Simulation summary

With DFT-PBEsol, we obtain for Heusler Co$_2$FeGe a mean density of states in a window of roughly ±0.4 eV centred on E$_F$ of 1.142 states/eV per atom, a spin polarization ratio near the Fermi energy of -66.67 % and a maximum spin magnetic moment on a single atom of 2.792 μ_B.

Calculations on neutral interstitial N in AlIn$_3$Pd$_4$ [R3, rhombohedral] (32-atom cell, from the pure elements) with hybrid DFT (HSE06) (remark: doubtful: it includes the strain energy of another functional's geometry) yield a formation energy E$_f$ of 2.78 eV.

With DFT-PBEsol, we obtain for a Pb atom occupying an In lattice site (site 2 of 2) in In$_3$Y$_9$N$_2$ [P$\bar{3}$m1, trigonal] (1 in 6) a ΔE$_{sub}$ of 0.03 eV.

With DFT (r2SCAN), we obtain for In$_2$B$_2$PAs$_3$ [Cm, monoclinic] an a-axis length of 13.73 Å, a cell parameter along the b axis of 3.755 Å, a lattice parameter c of 6.756 Å, a volumetric mass density of 5.342 g/cc, a ⟨d$_{NN}$⟩ of 2.215 Å and a β angle of the conventional unit cell of 115.2 deg.